Crystal & Space group & Theory & Remark & Result \\
\hline
defect chalcopyrite zinc gallium selenide & - & r²SCAN & - & formation energy per atom -0.8 eV atom⁻¹ \\
BaNd2Ti3O10 & P21/m & PBE0 & it relaxed far from the starting structure; of the electrons alone, at long wavelengths & n 2.11; birefringence 0.0563 \\